Task: estimate the r²SCAN result for Nb4HfSb4 (space group I4/m, no. 87).
Answer: Im ε_inter at ħω = 3 eV 15 and Im ε_inter at ħω = 5 eV 11

Q: What does r²SCAN give for NbPd5Zn (space group P4/mmm)?
A: The Im ε_inter at ħω = 0.5 eV is 6.1, the Im ε_inter at ħω = 0.75 eV is 8.0, the Im ε_inter at ħω = 1 eV is 15, the Im ε_inter at ħω = 1.25 eV is 20, the Im ε_inter at ħω = 1.5 eV is 27 and the Im ε_inter at ħω = 2 eV is 46.

Task: estimate the r²SCAN result for La2CoP (space group Amm2).
Answer: Im ε_inter at ħω = 0.5 eV 37, Im ε_inter at ħω = 0.75 eV 23, Im ε_inter at ħω = 1 eV 32, Im ε_inter at ħω = 1.25 eV 30, Im ε_inter at ħω = 1.5 eV 22 and Im ε_inter at ħω = 2 eV 14

Task: estimate the r²SCAN result for Ga3PdBa3 (space group Cmcm, no. 63).
Answer: Im ε_inter at ħω = 3 eV 12 and Im ε_inter at ħω = 5 eV 4.7

Task: estimate the r²SCAN result for Ru5Ta4Ge (space group P4/mmm, no. 123).
Answer: Im ε_inter at ħω = 3 eV 24 and Im ε_inter at ħω = 5 eV 15

Task: estimate the r²SCAN result for Ca3Cu2Zn2Si4 (space group Immm).
Answer: Im ε_inter at ħω = 0.5 eV 30, Im ε_inter at ħω = 0.75 eV 27, Im ε_inter at ħω = 1 eV 24, Im ε_inter at ħω = 1.25 eV 20, Im ε_inter at ħω = 1.5 eV 12 and Im ε_inter at ħω = 2 eV 8.4

Task: estimate the r²SCAN result for SnIn6Zn (space group C2/m, no. 12).
Answer: Im ε_inter at ħω = 0.5 eV 182, Im ε_inter at ħω = 0.75 eV 73, Im ε_inter at ħω = 1 eV 45, Im ε_inter at ħω = 1.25 eV 44, Im ε_inter at ħω = 1.5 eV 43 and Im ε_inter at ħω = 2 eV 18

Q: What does r²SCAN give for Zn5AuMg6 (space group P2/m, no. 10)?
A: The Im ε_inter at ħω = 3 eV is 8.3 and the Im ε_inter at ħω = 5 eV is 1.7.